First-principles data

[r2SCAN+rVV10] freestanding (011)-oriented HfO2 thin film 16 cation layers thick, cut from the ferroelectric orthorhombic Pca2_1 phase, polar axis c, bare, faces named by its polarization as cut (remark: not checked against measurements; the film left that phase as it relaxed, and what it became depends on the search; the phase may yet survive in DFT; a lower form may have been missed): surface excess energy per unit area relative to the parent crystal, averaged over both sides = 2.114 J m⁻², ΔE vs. bulk monoclinic (P21/c) = 351.0 meV per cation, difference in vacuum energy level, positively poled face minus negatively poled face = 0.00 eV
[PBEsol on r2SCAN+rVV10 geometries] a free-standing (101) film of 8 cation layers cut from polar orthorhombic (Pca21) ZrO2, polar axis c, with 2 × (OH⁻ added on the positive face and H⁺ added on the negative face) per 37 Å² cell (remark: not checked against measurements; includes the effect of the field from its faces' net charge; it may have no barrier to the lower form; only metastable): surface excess energy per unit area relative to the parent crystal and gaseous H2O at 0 K, averaged over both sides = 0.931 J m⁻², E_rel w.r.t. monoclinic P21/c bulk and H2O(g) at 0 K = 321.5 meV per cation, E_ads per charge pair put on the faces of the bare film by taking up H2O (negative if favourable) = -1.974 eV